DFT results

Calculations on In4PAsSb2 in Cm with PBEsol yield an atomic volume of 31 Å³/atom.
With PBE, we obtain for Au1 Co4 In1 S8 in #216 (under an applied pressure of 4 GPa) a computed band gap Eg of 0.5 eV.
Calculations on Al1 As2 B1 in #115 with r2SCAN yield an atomic volume of 18 Å³/atom.
Calculations on Bi1 O2 Rb1 in #166 with GW (G0W0 from PBE) yield a computed minimum direct energy gap of 2.328 eV.
With r2SCAN, we obtain for La1 Na1 O6 Sn2 in #225 (under an applied pressure of 10 GPa) an atomic volume of 12 Å³/atom.
Calculations on Co3 Pd3 Sb2 in #99 with PET-OMat-S (machine-learned potential) (remark: without LO-TO splitting) yield a highest optical phonon frequency at Γ of 223 cm⁻¹.
With r2SCAN, we obtain for Co1 O4 Te1 in #14 a magnetic moment of 0.0 μB per atom.
Calculations on Se4 Ta1 Te4 W3 in #156 with SevenNet-0 (machine-learned potential) (remark: doubtful: it includes the strain energy of another functional's geometry) yield an E_f of -0.4 eV/atom.
With PBEsol, we obtain for Cd1 Mg1 S4 Zn2 in #156 ([0001] axis strained uniaxially by -3%) (remark: without LO-TO splitting) a highest optical phonon frequency at Γ of 382 cm⁻¹.
With LDA (VWN), we obtain for Mo2 Pd1 Pt3 in #25 (+1% (001) biaxial strain) a DOS near EF (about ±0.2 eV) of 0.626 states/eV per atom.
With PBEsol, we obtain for Ge1 Ni1 Pt1 Si1 in #31 an E_f of -0.5 eV/atom.
With PBE, we obtain for Al4P2AsSb in Pmm2 (at 1.5 GPa) an a of 4.027 Å, a unit cell dimension b of 8.068 Å, a c-axis lattice parameter of 5.693 Å, a density ρ of 3.291 g cm⁻³, an average nearest-neighbor distance of 2.436 Å and a shortest bond length from Al to its first coordination sphere of 2.407 Å.
With PBEsol, we obtain for Ca2 Cd6 Ge1 Si1 in #99 (uniaxial ε_[001] = -2.4%, ε⊥ = 0) (remark: doubtful) a DOS near EF (about ±0.2 eV) of 0.329 states/eV per atom and a total energy per atom referenced to zero strain of 4.240 meV atom⁻¹.
With PBEsol, we obtain for Al1 C3 Hf5 Si1 in #160 (+1% (0001) biaxial strain) an a of 3.290 Å, a c-axis lattice parameter of 48.90 Å, a density ρ of 10.69 g cm⁻³, an average nearest-neighbor distance of 2.385 Å, a shortest bond length from Al to its first coordination sphere of 2.982 Å and a maximum distance from Al to its first-shell neighbors of 3.290 Å.
With PET-OMAD-S (machine-learned potential), we obtain for Al1 In1 N4 Sc2 in #123 a lowest optical-branch frequency at the BZ center (negative for an imaginary mode) of -41.00 cm⁻¹.
Calculations on Hf1 O6 Pb2 Sn1 in #123 with HSE06@PBE yield a computed band gap Eg of 3.7 eV.
With PBE, we obtain for an ultrathin sheet of I4 Pb1 Sn1 an a of 4.619 Å, a unit cell dimension b of 8.001 Å, an average nearest-neighbor distance of 3.233 Å and a vertical distance between the top and bottom atoms of 3.729 Å.
Calculations on Hf1 S1 Se1 in #11 (uniaxial ε_[001] = +1.6%, ε⊥ = 0) with SevenNet-l3i5+D3(BJ) (machine-learned potential) (remark: without LO-TO splitting) yield a highest optical phonon frequency at Γ of 312 cm⁻¹.
Calculations on I2 Mo1 P2 W1 in #187 (under an applied pressure of 1 GPa) with LDA yield a DOS near EF (about ±0.2 eV) of 0.654 states/eV per atom.
Calculations on Si1 Ta1 in #65 with PBEsol yield an atomic volume of 15 Å³/atom.
With MACE-MPA-0 (machine-learned potential), we obtain for Ag1 Zn1 in #123 (optimized from a Cmmm geometry) (remark: doubtful) an incompressibility of 87 GPa.
Calculations on Cd4 S2 Se1 Te1 in #6 (Pm-ordered, unlike-pair fraction 46%) with r2SCAN yield an atomic volume of 28 Å³/atom.
Calculations on Hf3 N2 Zr1 in #38 ([001] axis strained uniaxially by -2.4%) with PBEsol yield an a of 3.253 Å, a unit cell dimension b of 7.513 Å, a c-axis lattice parameter of 7.363 Å, a density ρ of 12.08 g cm⁻³, an average nearest-neighbor distance of 2.190 Å and a shortest bond length from Hf to its first coordination sphere of 2.163 Å.
Calculations on HfSn3O8 in Cmmm with PBEsol+U yield a computed minimum direct energy gap of 1.820 eV.